DFT results

| crystal | case | method | remark | result |
|---|---|---|---|---|
| bare W(110) versus amorphous Si3N4 with 4.3 NH2 and 4.3 NH per nm² | initial uptake of bis(ethylbenzene)molybdenum after the inhibitor butanal (100 Pa; a full layer wherever it stays), precursor at 10 Pa | transition-state theory on rev-vdW-DF2//r2SCAN+rVV10 (no better than guessing on published processes) | this method missed its lab check on sticking probabilities; first steps on ideal surfaces, not a film's selectivity; one patch of a glass that a learned potential made; the slab has a lower form; this approach missed its lab check on selectivity; uptake on Si3N4 is rough; uptake on W(110) may be too high | log10 of the uptake rate on W(110) over that on Si3N4 (150 °C) -2.8; log10 of the uptake rate on W(110) over that on Si3N4 (250 °C) -2.3; log10 of the uptake rate on W(110) over that on Si3N4 (350 °C) -1.9 |
| HF attack in water that cleaves the Si–N bond at the Si(OH)-NH corner of a Si<sub>4</sub>(NH)<sub>6</sub> cage (a model of silicon nitride with the other corners H-capped) | 3 further explicit waters, etchant at 1 mol/L, an alternative to the lowest path found, associative path | ωB97M-V/SMD//B3LYP-D4 | this method missed its lab check; ωB97M-V's Si-N barriers are far below those from measured etch rates | Gibbs energy barrier at 25 °C (largest rise from the reactants or any minimum reached first) 62.9 kJ/mol |
| phosphosilicate glass with one P to eight Si (modelled as Si32P4O74) | reaction P-O + NH3 → P-NH2 + H-O of one molecule with one P-O bond, at one 1.58 Å bond picked for a low transition state, with the attacked P bonded to 4 O, and the leaving O to 2 P at an angle of 132° to the bond | r2SCAN+rVV10 | the glass is a bond-switching model; rough, as the saddle's unstable mode wasn't resolved | zero-point correction to the transition-state energy (relative to the free gas and the empty glass) 0.14 eV |
| OH-terminated amorphous HfO<sub>2</sub> (6.7 OH nm⁻²) | reaction O-H* + HfI4 → O-HfI3* + HI at a full inhibitor layer of aniline (bound by aniline + OH* → C6H6N* + H2O; 4.2 per nm²), 1.19 nm² cell | r2SCAN+rVV10 | one patch of a glass that a learned potential made | reacting H-I distance at the transition state 1.72 Å; reacting Hf-O distance at the transition state (shorter of two) 2.11 Å; reacting Hf-O distance at the transition state (longer of two) 2.17 Å; reacting O-H distance at the transition state 1.55 Å; reacting Hf-I distance at the transition state 2.96 Å |